Computed values

At the DFT (LDA) level, KWO3 (potassium tungsten oxide) (Pm-3m) shows a DOS within ~0.4 eV of EF of 0.193 states/eV per atom.
According to DFT-r2SCAN, the B_i^{0} defect in Ti3MoAl8 intermetallic (Imm2) (supercell size: 24 atoms) has a DOS within ~0.4 eV of EF of 0.458 states/eV per atom.
At the DFT-PBEsol level, ordered W0.5Mo0.5N (P3m1) shows a DOS within ~0.4 eV of EF of 0.369 states/eV per atom.
At the GFN1-xTB (tight binding) level, the Sb_Si defect (site 11 of 13) in Si13C3 (Pm) (dopant: Sb, 7.69%) shows a DOS within ~0.4 eV of EF of 0.245 states/eV per atom.